DFT results

Within PET-MAD-S 1.6 (machine-learned potential), Mg2In5Bi in Pbam is found to have a lowest zone-centre optic mode frequency (negative when imaginary) of 14.62 cm^-1.
The (11-20) surface of HfTiN in P3m1 (15.5 Å film) was studied in DFT-r2SCAN, where its work function Φ equals 3.1 eV.
CaZnGa3 in I-4m2 was studied in BEEF-vdW, where its density of electronic states g(E) within roughly 0.4 eV on either side of the Fermi level equals 0.231 states/eV per atom.
Within PBEsol+DMFT, F_i^{0} in SrCu2B2O6 in I4/mcm (simulation box of 44 atoms) (remark: not the ground state) is found to have a largest long-lived d-shell local moment in the paramagnetic state of 0.948 Bohr magnetons and a largest instantaneous d-shell moment m_inst of 0.982 Bohr magnetons.
Within DFT (LDA), ordered BaHf0.5Zr0.5F6 in C222 (remark: doubtful: it includes the strain energy of another functional's geometry) is found to have an energy relative to the composition-weighted average of BaZrF6 and BaHfF6 in their Cmme forms of -0.008 meV/atom.
Within DFT-HSE06, a (101) slab of La3Ta2N6 in I4/mmm (film 7.9 angstroms in thickness) is found to have an electron affinity (EA) of 2.1 eV.
ordered Ta0.5Nb0.5As0.25P1.75 in P1 was studied in PET-OMat-S (machine-learned potential), where its bulk modulus B0 equals 135 GPa.
A (101) slab of AgAl4 in I4/mmm (film 5.7 angstroms in thickness) was studied in DFT-r2SCAN, where its work function Φ equals 4.2 eV.
N_Se (site 3 of 4) in 4Ha-niobium(IV) selenide (1/24 substitution) was studied in rev-vdW-DF2, where its substitutional energy equals 0.8 eV.
NiAgCu4Al2 in R3m was studied in OFR2, where its density of electronic states g(E) within roughly 0.4 eV on either side of the Fermi level equals 0.303 states/eV per atom.
Within DFT-r2SCAN, Be_Ge in A15-type V3Ge (1/8 substitution) is found to have a substitutional energy of 1.8 eV.
Zn substituting for Ga in GaAl3As2Sb2 in P-4m2 (1 in 4) was studied in r²SCAN+SOC, where its substitutional energy equals 0.5 eV.
Within DFT-r2SCAN, a neutral Cd-on-Te antisite (next to 4 Cd and 2 Mg) in MgCdTe2 in C2/m (48-atom cell, from the pure elements) is found to have an energy of formation of 1.4 eV.
Within DD-r²SCANH, Vac_Se^{0} (5-fold site) in SrCuBiSe3 in P-1 (simulation box of 36 atoms) is found to have a calculated largest gap near EF of 1.427 eV and a calculated energy gap between occupied and unoccupied states of 1.427 eV.
A (001) slab of TiNiP in Pnma (film 6.9 angstroms in thickness) was studied in WC (remark: doubtful: it includes the strain energy of another functional's geometry), where its surface energy equals 2.6 J/m².
barium boride in Pm-3m was studied in DFT-HSE06, where its calculated Eg (direct) equals 0.393 eV.
Within DFT-PBEsol, a (11-20) slab of ordered Hf1.5Ti0.5BiP in P3m1 (film 3.8 angstroms in thickness) is found to have a work function Φ of 4.5 eV.
In the lab, undoped SnS2 (berndtite, P-3m1) shows a band gap of 2.1 eV. Within DFT-HSE06, Ag_Sn in berndtite (stannic sulfide) in P-3m1 (1/9 substitution) is found to have a calculated largest gap near EF of 0.814 eV, a calculated energy gap between occupied and unoccupied states of 0.000 eV, a net spin magnetization integrated over the cell of 1 Bohr magnetons and a highest spin magnetic moment among all atomic sites of 0.191 Bohr magnetons.
Within DFT-r2SCAN, Cd_Ag in La2AgP2O in C2/m (1/6 substitution) is found to have a lattice parameter a of 15.23 Å, a lattice parameter b of 4.345 Å, a cell parameter along the c axis of 10.27 Å, a doped-site bond distance d_avg, averaged over the 3 nearest neighbours of 2.538 Å and an atomic volume change ΔΩ/Ω0 of 0.365 %.
Within DFT-PBEsol, a (11-20) slab of MgTi5 in P-6m2 (film 5.8 angstroms in thickness) is found to have a work function Φ of 3.4 eV.
Vac_Cu^{0} in Ba3Mg2Cu2Sb4 in P-3m1 (vs. pure elements, 44 atoms/cell) was studied in DFT (LDA) (remark: doubtful: it includes the strain energy of another functional's geometry), where its energy of formation equals 0.1 eV.
Ge_As (5-fold site) in ordered BaAg2Sb0.5As1.5 in C222 (1/9 substitution) was studied in DFT-PBEsol, where its substitutional energy equals 0.7 eV.
CrMoRu6 in P-6m2 was studied in DFT (LDA), where its density of electronic states g(E) within roughly 0.4 eV on either side of the Fermi level equals 1.002 states/eV per atom.
Within DFT-PBEsol, a (100) slab of SrAs in Immm (film 6.9 angstroms in thickness) is found to have a surface energy of 0.7 J/m².
Se_Te (site 2 of 2) in scandium monotelluride in P63/mmc (1/16 substitution) was studied in PBEsol+SOC, where its density of electronic states g(E) within roughly 0.4 eV on either side of the Fermi level equals 0.640 states/eV per atom.
CaLaInGa in F-43m was studied in MACE-MPA-0 (machine-learned potential) (remark: without LO-TO splitting), where its highest phonon wavenumber at q = 0 (without LO–TO splitting) equals 157 cm^-1.
Va_V^{0} in a sheet of VSe2H (simulation box of 48 atoms) was studied in DFT-PBEsol, where its net spin magnetization integrated over the cell equals 1 Bohr magnetons and its highest spin magnetic moment among all atomic sites equals 0.073 Bohr magnetons.
Within DFT-PBEsol, KNa2YBrCl5 in P1 (remark: doubtful) is found to have an average electron effective mass of 4.08 m_e.
A (110) slab of CaBi in P4/mmm (film 10.5 angstroms in thickness) was studied in BEEF-vdW (remark: doubtful), where its density of electronic states g(E) within roughly 0.2 eV on either side of the Fermi level equals 0.340 states/eV per atom.
Within r²SCAN+rVV10, Vac_S^{0} (site 2 of 2) in NiAgS4 in P2/c (simulation box of 24 atoms) is found to have a density of electronic states g(E) within roughly 0.4 eV on either side of the Fermi level of 0.458 states/eV per atom.
ordered Cd0.2Hg0.8S in Cm was studied in DFT-HSE06, where its calculated band gap Eg equals 0.7 eV.
Within HISS, Ra2LuMoO6 in I4/mmm (remark: doubtful: the run may have ended in a false, metastable or unconverged electronic or spin state) is found to have a density of electronic states g(E) within roughly 0.4 eV on either side of the Fermi level of 0.228 states/eV per atom.